{"compound": "cubic Cs₂AgCrCl₆", "method": "r²SCAN+U+rVV10", "mean combined spin moment of each Cr atom and the polarization it induces [μ_B]": 3}
{"compound": "NiCo₄S₈", "space_group": "F-43m", "method": "r2SCAN", "remark": "The state that began with all its spins parallel has lost its moments, and lies 3.7 meV per spin above this order in r2SCAN, which is far less than parallel spins do in the model. So its spins don't follow the model, and none of these values can be relied on", "mean combined spin moment of each Ni atom and the polarization it induces [μ_B]": 0.77}
{"compound": "TiCr₂Mn", "space_group": "F-43m", "method": "r2SCAN", "mean combined spin moment of each Mn atom and the polarization it induces [μ_B]": 1.26}
{"compound": "TaNbCrMn", "space_group": "P4mm", "method": "r2SCAN", "mean combined spin moment of each Cr atom and the polarization it induces [μ_B]": 0.60, "mean combined spin moment of each Mn atom and the polarization it induces [μ_B]": 0.29}